With PET-MAD-S 1.6 (machine-learned potential), we obtain for NaCl-type molybdenum mononitride a total-energy difference E − E_P63mc of 424.2 meV/atom.
Calculations on 15R-zinc sulfide with SevenNet-l3i5 (machine-learned potential) yield a total-energy difference E − E_P63mc of 1.79 meV/atom.
Calculations on SiC [P-6m2] with WC (remark: doubtful: it includes the strain energy of another functional's geometry) yield a total-energy difference E − E_P63mc of 1269 meV/atom.